| Compound | Space group | Theory | Result |
|---|---|---|---|
| Gd2CBr | P6_3/mmc | r²SCAN | σ_abs/V for a small spherical nanoparticle in water at λ = 400–700 nm 11 μm²/μm³; σ_abs/V for a small spherical nanoparticle in water at λ = 700–1350 nm 11 μm²/μm³ |
| ScNi4Cd | F-43m | r²SCAN | interband contribution to ε2 at 3 eV 11; interband contribution to ε2 at 5 eV 8.4 |
| Rb2Pt3US6 | Fmmm | r²SCAN | second-order elastic constant C11 70.2 GPa; second-order elastic constant C12 11.5 GPa; second-order elastic constant C13 40.2 GPa; second-order elastic constant C22 27.9 GPa; second-order elastic constant C23 12.1 GPa; second-order elastic constant C33 73.4 GPa |
| ordered Zr0.5Ti0.5Se2 | P2/m | r²SCAN+rVV10 | PDOS(EF) of zirconium 4d orbitals per eV per atom of Zr 0.026; PDOS(EF) of titanium 3d orbitals per eV per atom of Ti 0.067; PDOS(EF) of selenium 4p orbitals per eV per atom of Se 0.014 |
| PaFe3B | Pm-3m | r²SCAN | colour parameter L* 77; a* 0.00; CIE b* -2; chroma in the CIE L*a*b* colour space 2 |
| AgRuTeO6 | P-31c | r²SCAN | electron effective mass m* 2.00 m₀ |
| iron monoaluminide | P4/mmm | r²SCAN | density of states at the Fermi energy 0.50 per eV per atom |
| Ba3Cd2Sb4 | C2/m | r²SCAN+rVV10 | σ_abs/V for a small spherical nanoparticle in water at λ = 400–700 nm 8.1 μm²/μm³; σ_abs/V for a small spherical nanoparticle in water at λ = 700–1350 nm 1.2 μm²/μm³ |
| Ga2Hf3Sb | Pbcm | r²SCAN | density of states at the Fermi energy 0.46 per eV per atom |
| NbMgLa2O6 | P2_1/c | r²SCAN | number of 5d electrons per lanthanum atom in filled states 1.2; centroid of the occupied La 5d PDOS (E_VBM = 0) -5.82 eV; number of 4f electrons per lanthanum atom in filled states 0.2; centroid of the occupied La 4f PDOS (E_VBM = 0) -4.49 eV; number of 4d electrons per niobium atom in filled states 2.7; centroid of the occupied Nb 4d PDOS (E_VBM = 0) -5.46 eV |
| Ni3Co3Ti2 | Pmmm | r²SCAN | second-order elastic constant C11 255 GPa; second-order elastic constant C12 166 GPa; second-order elastic constant C13 144 GPa; second-order elastic constant C22 300 GPa; second-order elastic constant C23 150 GPa; second-order elastic constant C33 326 GPa |
| C2H9N4O4PS | P-1 | r²SCAN+rVV10 | ΔE(VB1–VB2) 0.10 eV |
| Sc6Ir2Ga | Immm | r²SCAN | number of 4p electrons per gallium atom in filled states 2.9; EF-referenced center of mass of the occupied Ga 4p partial DOS -1.97 eV |
| Fr2CoF5 | Pmmm | r²SCAN+U | electron effective mass along a 35 m₀ |
| C5H9LiO2 | P2_1/c | r²SCAN+rVV10 | effective hole mass for density of states calculations 14 m₀; effective DOS Nv (T = 300 K) 1.3e+21 cm⁻³; ΔE(VB1–VB2) 0.00 eV |
| RhCoGe2 | Pmc2_1 | r²SCAN | density of states at the Fermi energy 0.24 per eV per atom |
| Al22Y3La3 | Cm | r²SCAN | shear modulus 47.4 GPa; Young's modulus 118 GPa; negative ratio of transverse to axial strain 0.25; volumetric mass density 3.76 g/cm³; hydrostatic bulk modulus 77.4 GPa; AU 0.34 |
| GaPd5Sb | P4/mmm | r²SCAN | reflectivity at 450 nm 60 %; reflectivity at 550 nm 67 %; reflectivity at 633 nm 70 %; reflectivity at 650 nm 70 % |
| Sn3Pd4Sr2As | P-4m2 | r²SCAN | PDOS(EF) of strontium 4d orbitals per eV per atom of Sr 0.38; PDOS(EF) of palladium 4d orbitals per eV per atom of Pd 0.26; PDOS(EF) of tin 5s orbitals per eV per atom of Sn 0.060; PDOS(EF) of tin 5p orbitals per eV per atom of Sn 0.58; PDOS(EF) of arsenic 4s orbitals per eV per atom of As 0.051; PDOS(EF) of arsenic 4p orbitals per eV per atom of As 0.33 |
| SnPd6Mn | P4/mmm | r²SCAN | PDOS(EF) of manganese 3d orbitals per eV per atom of Mn 0.19; PDOS(EF) of palladium 4d orbitals per eV per atom of Pd 0.62; PDOS(EF) of tin 5s orbitals per eV per atom of Sn 0.12; PDOS(EF) of tin 5p orbitals per eV per atom of Sn 0.21 |
| Sr2ZnRhO6 | P21/c | HSE | computed minimum direct energy gap 1.21 eV |
| SnUTl2Se4 | P2/m | r²SCAN+rVV10 shifted to the HSE06 gap | computed absorption onset relative to the band gap 0.59 eV; lowest photon energy with direct absorption coefficient α_dir ≥ 10 μm⁻¹ 2.25 eV; direct absorption coefficient at 589 nm 5.2 per μm; ideal solar cell efficiency for a 0.5 μm thick absorber with direct absorption only 17.8 % |
| Ga2ZnMgSc2 | P-6m2 | r²SCAN | heat of formation -0.47 eV atom⁻¹ |
| Fe2CoPt3 | Cmmm | r²SCAN | magnetic moment 1.59 μB/atom |